Calculated properties

compound  case  method  remark  result
aqueous-phase rupture of the Si–O linkage in Si(OH)F2-OSiH3, a cluster mimicking SiO2, by a pair of HF molecules  3 further explicit waters, etchant at 1 mol/L, its parts already together, associative path  LC-ωPBE-D3(BJ)/SMD//B3LYP-D4  this method missed its lab check; a structure keeps a stray imaginary mode  relative Gibbs energy of intermediate 3 (adduct, 25 °C, separated reactants = 0) 14.5 kJ mol⁻¹
amorphous WO3 with 4.1 OH per nm² (a model of tungsten's native oxide)  reaction MoOCl4 → MoOCl3* + Cl*, 1.46 nm² cell  ωB97M-V//r2SCAN+rVV10  r2SCAN+rVV10 missed its lab check on barriers; one patch of a glass that a learned potential made  Ea from the adsorbed state 0.83 eV; transition-state energy referenced to the reactants at infinite separation -0.21 eV